Calculated properties

We ran PBEsol on HSE06 geometries on Mo replacing Hf in monoclinic HfO2 (charge -3, spin 1/2, about C1 symmetry, nucleus: Hf with 7 O at 2.04 to 2.26 Å, 3.82 Å from the atom with the most spin) (remark: hardly checked against measurements for such a metal; this charge is never the stable one; the isotropic part lacks core polarization) and found that its isotropic hyperfine coupling constant of ¹⁷⁷Hf is 10.2 MHz and its ¹⁷⁷Hf anisotropic hyperfine parameter b (A∥ = a + 2b) is 0.54 MHz.